| crystal | symmetry | system | functional | result |
|---|---|---|---|---|
| BaSn₂O₃ | Pca2₁, #29 | neutral tin vacancy (V_Sn) (site 2 of 2), 24-site supercell | LDA | theoretical largest gap near EF 1.257 eV; theoretical occupied-unoccupied gap 0.000 eV |
| LuAgTe₂ | P3̄m1, #164 | (112̄0) surface plane, 10.6 Å slab | r2SCAN+SOC | E_vac − E_VBM 5.23 eV |
| SnPt3S2Se6 | Pm | sheet, 2 layers | MS-B86bl | theoretical energy band gap 0.97 eV |
| PdCu₂Sn₂ | P6̄m2, #187 | platinum substituting for palladium (Pt_Pd), site fraction 1/6 | r2SCAN | density of states within about 0.4 eV of the Fermi energy 0.293 states/eV per atom |